Within PBE+D3(BJ), niobium oxide diiodide (NbOI2) (C2) (uniaxial [001] strain of -1%) is found to have a wavenumber of the lowest-lying optical phonon at the Brillouin zone centre (negative if imaginary) of 53.75 1/cm.
MoAg (Cmmm) was studied in DFT (r2SCAN), where its wavenumber of the lowest-lying optical phonon at the Brillouin zone centre (negative if imaginary) equals 66.40 1/cm.